First-principles data

As2Te3 (space group P21/c) (temperature: 300, bands: hse06, carriers: holes, doping: 19) was studied in strained cells' stresses (r²SCAN+rVV10), where its P-wave modulus (AMSET input) equals 37 GPa. Within r2SCAN meta-GGA, the (001) surface of Cs2PbGe (space group P-42c) is found to have an ionization potential of 2.24 eV. Within r²SCAN+rVV10, CdCu2P8 (space group P1) is found to have a V/N of 18.3 Å^3/atom. Within r2SCAN meta-GGA, IrScLiH6 (space group F-43m) is found to have a rigidity modulus of 32 GPa and an E of 85 GPa. Within r2SCAN meta-GGA, the (10-1) surface of KCuMgSiS4 (space group Pc) is found to have a γ_surf of 0.35 J m⁻². Within strained cells' stresses (r²SCAN+rVV10), ordered Cd0.5Zn0.5As2 (space group F222) (temperature: 600, bands: hse06, carriers: electrons, doping: 19) is found to have a P-wave modulus (AMSET input) of 88 GPa. Within r2SCAN meta-GGA, VAuCu2Se4 (space group P31) (temperature: 300) is found to have a c-axis phonon thermal conductivity κph at T = 300 K (Boltzmann transport equation, r²SCAN meta-GGA) of 1.16 W/m-K. Gd7ScW12O48 (space group R3) was studied in HSE06 hybrid DFT, where its ion-clamped dielectric constant equals 2.51, its wavenumber of the lowest optical phonon at the Γ point equals 34 1/cm, its highest optical phonon frequency for q → 0 including the nonanalytic term equals 1035 1/cm and its width of the range with a negative dielectric constant within the 770–1250 cm⁻¹ window equals 122 1/cm. Within r2SCAN meta-GGA, Ga4Au3NaS8 (space group Pbam) (gap: own, wavelength: 589, thickness: 500) is found to have a calculated offset of the absorption edge above Eg of 0.20 eV, a calculated EP at the smallest direct gap of 0.52 eV, an optical constant n at 589 nm of 2.54 and a Δn at 589 nm of 0.298. ordered Cd0.5Zn0.5NiPtO4 (space group C2221) was studied in r²SCAN+U, where its maximum local magnetic moment equals 1.68 μ_B, its saturation magnetic polarisation Js equals 0.00 T and its E(lowest non-FM order) − E(FM) equals -2 meV per magnetic atom. TiGe2O6 (space group Pnnm) was studied in r2SCAN meta-GGA (remark: without LO-TO splitting), where its highest-frequency Γ mode without LO–TO splitting equals 836 1/cm. Cd3SeS2 (space group Fdd2) was studied in r²SCAN+rVV10, where its rigidity modulus equals 16 GPa and its E equals 43 GPa. Within r²SCAN+U, SrCu2O4 (space group Fmmm) (temperature: 300) is found to have a lattice thermal conductivity along the c axis at 300 K (BTE, r2SCAN+U) of 30.73 W/m-K. Within r²SCAN+rVV10, Ga2PtTe4 (space group I4/m) (temperature: 300) is found to have a c-axis phonon thermal conductivity κph at T = 300 K (Boltzmann transport equation, r²SCAN meta-GGA) of 6.35 W/m-K. Within r2SCAN meta-GGA, Sc5SiSe4 (space group I4/m) is found to have a total magnetic moment per atom of 0.00 μB/atom. Within r2SCAN meta-GGA, Sn5SiO3 (space group P21) is found to have a formation energy from the elements of -1.22 eV/atom. Within r2SCAN meta-GGA, a (101)-oriented surface of InTl3Sb2Te2Se4 (space group P2/m) is found to have a γ_surf of 0.21 J m⁻². A (10-14)-oriented surface of PaLiO3 (space group R3c) was studied in r2SCAN meta-GGA, where its ionization potential equals 6.11 eV. TiVOs6B16 (space group R3m) was studied in r2SCAN meta-GGA, where its Drude plasma frequency calculated with r2SCAN equals 2.91 eV, its ρ(300 K) for 8 nm × 8 nm wire from r2SCAN equals 52.8 μΩ cm, its phonon-limited resistivity at 77 K from the Ziman formula (r2SCAN) equals 4.89 μΩ cm, its Drude mean free time of electrons at 300 K from the r2SCAN functional equals 12.4 fs, its temperature coefficient of resistivity (TCR) due to electron-phonon scattering at 300 K equals 0.446 % per K and its resistivity ratio of the least conductive to the most conductive direction at the r2SCAN level equals 2.10. Within derived from AMSET without the carriers' screening of phonons (r²SCAN's bands fitted to HSE06's, with spin-orbit coupling), and from the phonons' Boltzmann equation (r²SCAN+U), ZnCu2O4 (space group I41/amd) is found to have a maximum n-type thermoelectric figure of merit at 900 K (κL scaled from 300 K) of 0.27. V3Cu2AgSr2O12 (space group I41/a) (temperature: 300) was studied in r2SCAN meta-GGA (remark: without scattering by spins), where its maximum directional lattice thermal conductivity at 300 K from the Boltzmann transport equation with r2SCAN equals 1.24 W/m-K, its mean κ_lat at 300 K with no phonon–isotope scattering (r2SCAN phonon BTE) equals 1.16 W/m-K, its κL along a at 300 K (BTE, r2SCAN) equals 1.24 W/m-K, its phonon thermal conductivity along b at 300 K from r²SCAN Boltzmann transport calculations equals 1.24 W/m-K and its c-axis phonon thermal conductivity κph at T = 300 K (Boltzmann transport equation, r²SCAN meta-GGA) equals 1.00 W/m-K. Within r²SCAN+rVV10, a (100)-oriented surface of PtPd2P4S2 (space group P21/c) is found to have a γ_surf of 0.25 J m⁻². K2SnSi3O9·H2O (space group P212121) was studied in r2SCAN meta-GGA, where its r2SCAN-calculated ε_inf equals 2.49. Ti2Cr2Ni2O9 (space group P-3c1) was studied in r²SCAN+U, where its rigidity modulus equals 93 GPa and its E equals 245 GPa.